interstitial O in a stack of amorphous HfO2 and amorphous SiO2 between TiN(001) electrodes with 1.7 more O per nm², 9.4 Å from the electrode's outer plane at interface 1 (with the amorphous HfO2) and 2.8 Å from the boundary between the oxides, in the amorphous HfO2, 8.6×10¹³ per cm²
functional: LAK
remark: one site in one model; includes another atom's leaving its site; the charge is unsure
charge state at the electrode's Fermi level: -2 e